CaCrGe3 [P63/mmc] by DFT-r2SCAN -> Bader partial charge averaged over Ca sites 1.39 e, Bader partial charge averaged over Cr sites 0.68 e, Bader partial charge averaged over Ge sites -0.69 e
Rh3AuAl4 [P4/mmm] by DFT-r2SCAN -> Bader partial charge averaged over Rh sites -2.18 e, Bader partial charge averaged over Au sites -1.57 e, Bader partial charge averaged over Al sites 2.03 e
Zr₂Mn₃Al [P6₃/mmc, No. 194] by DFT-r2SCAN -> Bader partial charge averaged over Zr sites 1.12 e, Bader partial charge averaged over Mn sites -0.71 e, Bader partial charge averaged over Al sites -0.12 e
HfTa4Mn5 [P4/mmm] by DFT-r2SCAN -> Bader partial charge averaged over Hf sites 1.16 e, Bader partial charge averaged over Ta sites 0.72 e, Bader partial charge averaged over Mn sites -0.81 e
Hf₂Zr₂O [P4/mmm, No. 123] by DFT-r2SCAN -> Bader partial charge averaged over Hf sites 0.08 e, Bader partial charge averaged over Zr sites 0.70 e, Bader partial charge averaged over O sites -1.55 e
K₃U₄O₁₂ [R-3m, No. 166] by r2SCAN+U -> Bader partial charge averaged over K sites 0.85 e, Bader partial charge averaged over U sites 2.91 e, Bader partial charge averaged over O sites -1.18 e
Ba₆Tc₂ON₆ [R-3, No. 148] by DFT-r2SCAN -> Bader partial charge averaged over Ba sites 1.37 e, Bader partial charge averaged over Tc sites 1.07 e, Bader partial charge averaged over O sites -1.45 e, Bader partial charge averaged over N sites -1.43 e
BaFe₂(SeO₃)₄ [P2/c, No. 13] by r2SCAN+U -> Bader partial charge averaged over Ba sites 1.72 e, Bader partial charge averaged over Fe sites 2.00 e, Bader partial charge averaged over Se sites 2.08 e, Bader partial charge averaged over O sites -1.17 e
Ti₂Cu₂Ga₃ [Cmcm, No. 63] by DFT-r2SCAN -> Bader partial charge averaged over Ti sites 1.17 e, Bader partial charge averaged over Cu sites -0.39 e, Bader partial charge averaged over Ga sites -0.52 e
SrW6S8 [R-3] by DFT-r2SCAN -> Bader partial charge averaged over Sr sites 1.58 e, Bader partial charge averaged over W sites 1.08 e, Bader partial charge averaged over S sites -1.01 e
Ag₃PaCl₈ [C222, No. 21] by r2SCAN+rVV10 -> Bader partial charge averaged over Ag sites 0.60 e, Bader partial charge averaged over Pa sites 2.65 e, Bader partial charge averaged over Cl sites -0.56 e
LaAu3Ga3 [Pmmn] by DFT-r2SCAN -> Bader partial charge averaged over La sites 1.65 e, Bader partial charge averaged over Au sites -0.95 e, Bader partial charge averaged over Ga sites 0.40 e
AgAu₆Zn₅ [Cmmm, No. 65] by DFT-r2SCAN -> Bader partial charge averaged over Ag sites 0.17 e, Bader partial charge averaged over Au sites -0.56 e, Bader partial charge averaged over Zn sites 0.63 e
CaPaF6 [Fm-3m] by DFT-r2SCAN -> Bader partial charge averaged over Ca sites 1.72 e, Bader partial charge averaged over Pa sites 2.93 e, Bader partial charge averaged over F sites -0.77 e
CrFe₂AlC [P4/mmm, No. 123] by DFT-r2SCAN -> Bader partial charge averaged over Cr sites 0.41 e, Bader partial charge averaged over Fe sites 0.11 e, Bader partial charge averaged over Al sites 0.94 e, Bader partial charge averaged over C sites -1.57 e
RbNaTl₂I₄ [P2/m, No. 10] by r2SCAN+rVV10 -> Bader partial charge averaged over Rb sites 0.80 e, Bader partial charge averaged over Na sites 0.88 e, Bader partial charge averaged over Tl sites 0.60 e, Bader partial charge averaged over I sites -0.72 e
CoPt₂Te₆ [P-31m, No. 162] by r2SCAN+rVV10 -> Bader partial charge averaged over Co sites 0.15 e, Bader partial charge averaged over Pt sites -0.46 e, Bader partial charge averaged over Te sites 0.13 e
SrB4O6F2 [P-1] by DFT-r2SCAN -> Bader partial charge averaged over Sr sites 1.73 e, Bader partial charge averaged over B sites 2.45 e, Bader partial charge averaged over O sites -1.63 e, Bader partial charge averaged over F sites -0.86 e
Pa2AmO6 [P-3m1] by DFT-r2SCAN -> Bader partial charge averaged over Pa sites 2.87 e, Bader partial charge averaged over Am sites 2.02 e, Bader partial charge averaged over O sites -1.29 e
Ba7AsS5 [Cmcm] by r2SCAN+rVV10 -> Bader partial charge averaged over Ba sites 1.35 e, Bader partial charge averaged over As sites -1.92 e, Bader partial charge averaged over S sites -1.48 e
RbTl2GaF6 [P21/c] by DFT-r2SCAN -> Bader partial charge averaged over Rb sites 0.90 e, Bader partial charge averaged over Tl sites 0.87 e, Bader partial charge averaged over Ga sites 2.18 e, Bader partial charge averaged over F sites -0.81 e
AgCu2O4 [I41/a] by DFT-r2SCAN -> Bader partial charge averaged over Ag sites 1.17 e, Bader partial charge averaged over Cu sites 1.21 e, Bader partial charge averaged over O sites -0.90 e
Hf₅GaSb₃ [P6₃/mcm, No. 193] by DFT-r2SCAN -> Bader partial charge averaged over Hf sites 1.16 e, Bader partial charge averaged over Ga sites -1.23 e, Bader partial charge averaged over Sb sites -1.52 e
Cs₂KScBr₆ [Fm-3m, No. 225] by r2SCAN+rVV10 -> Bader partial charge averaged over Cs sites 0.88 e, Bader partial charge averaged over K sites 0.82 e, Bader partial charge averaged over Sc sites 1.93 e, Bader partial charge averaged over Br sites -0.75 e
Sr₂ZnIn₈ [P4/mmm, No. 123] by DFT-r2SCAN -> Bader partial charge averaged over Sr sites 1.25 e, Bader partial charge averaged over Zn sites -0.20 e, Bader partial charge averaged over In sites -0.29 e
CuInAt₄ [I-4, No. 82] by r2SCAN+rVV10 -> Bader partial charge averaged over Cu sites 0.28 e, Bader partial charge averaged over In sites 0.92 e, Bader partial charge averaged over At sites -0.30 e
La2Mg4IrPt [Amm2] by DFT-r2SCAN -> Bader partial charge averaged over La sites 1.23 e, Bader partial charge averaged over Mg sites 1.06 e, Bader partial charge averaged over Ir sites -3.53 e, Bader partial charge averaged over Pt sites -3.17 e
Ti₃Rh₂IrGa₃ [P-62m, No. 189] by DFT-r2SCAN -> Bader partial charge averaged over Ti sites 1.44 e, Bader partial charge averaged over Rh sites -1.50 e, Bader partial charge averaged over Ir sites -1.49 e, Bader partial charge averaged over Ga sites 0.05 e
K₂UI₅ [Pnma, No. 62] by r2SCAN+U -> Bader partial charge averaged over K sites 0.85 e, Bader partial charge averaged over U sites 1.90 e, Bader partial charge averaged over I sites -0.72 e
RuIrGaAl [Pmmm, No. 47] by DFT-r2SCAN -> Bader partial charge averaged over Ru sites -1.16 e, Bader partial charge averaged over Ir sites -1.74 e, Bader partial charge averaged over Ga sites 0.71 e, Bader partial charge averaged over Al sites 2.19 e
C₉H₁₂N₄S [P-1, No. 2] by r2SCAN+rVV10 -> Bader partial charge averaged over C sites 0.33 e, Bader partial charge averaged over H sites 0.10 e, Bader partial charge averaged over N sites -1.04 e, Bader partial charge averaged over S sites -0.05 e
La₂Cu₁₅Ag₂ [R-3m, No. 166] by DFT-r2SCAN -> Bader partial charge averaged over La sites 1.53 e, Bader partial charge averaged over Cu sites -0.18 e, Bader partial charge averaged over Ag sites -0.19 e